zinc blende GeSi(110) surface, 9.8 Å slab, dangling bonds saturated with H
functional: r²SCAN
slab thickness between the outermost non-H nuclei: 7.801 Å
smallest separation between two non-hydrogen atoms: 2.389 Å

diamond-cubic Ge [Fd-3m], (110) surface, 10.2 Å film, hydrogen-capped
functional: r²SCAN
slab thickness between the outermost non-H nuclei: 7.933 Å
smallest separation between two non-hydrogen atoms: 2.435 Å